{"compound": "GaLiCo₄Ge₂", "space_group": "P4/mmm, no. 123", "system": "1 + 1 superlattice", "method": "optPBE-vdW", "theoretical E_g [eV]": 0.00}
{"compound": "Rh₂CaSrO₂", "space_group": "P4̄m2, no. 115", "system": "1 + 1 superlattice", "method": "LAK", "mean density of states in a window of roughly ±0.4 eV centred on E_F [states/eV per atom]": 0.707}
{"compound": "NbS₂", "space_group": "P6₃/mmc, no. 194", "method": "rVV10", "E_f [eV per atom]": -1.16, "experimental value": "NbS2 (phase not stated): formation enthalpy = -356 kJ/mol (298.15 K)"}
{"compound": "AuNiHfSi₂", "space_group": "I4̄m2, no. 119", "method": "PET-OMat-S (machine-learned potential)", "E_f [eV per atom]": -0.45}
{"compound": "EuCuSeF", "space_group": "P4/nmm", "method": "r2SCAN", "largest local magnetic moment (spin contribution) [μB]": 6.563}
{"compound": "GaAl₂WTi₂", "space_group": "C2/m, no. 12", "method": "r2SCAN", "volume per atom [Å³ per atom]": 16.0}
{"compound": "AlFeCr₂", "space_group": "Immm, no. 71", "method": "PBEsol", "mean density of states in a window of roughly ±0.4 eV centred on E_F [states/eV per atom]": 0.771}
{"compound": "Cu₂EuBaSe₂F₂", "space_group": "P4mm, no. 99", "system": "1 + 1 superlattice", "method": "PBEsol", "volume per atom [Å³ per atom]": 18.2}